| compound | symmetry | system | functional | electronic density of states near the Fermi level (within about 0.4 eV) [states/eV per atom] |
|---|---|---|---|---|
| V3Se | I-42m, no. 121 | with the lattice vectors of V3S | PBEsol | 0.854 |
| Ca2IrO4 | Cmce, no. 64 | at p = 8 GPa | BLYP | 0.486 |